Compound & System & Method & Remark & Adsorption energy (negative if bound) [eV] \\
\hline
MeOH adsorbed on fluorinated monoclinic ZrO2(001), with 7.5 bridging F per nm² & coverage 0.93 per nm², intact & RPBE-D3//r2SCAN+rVV10 & not checked against measurements & -1.11 \\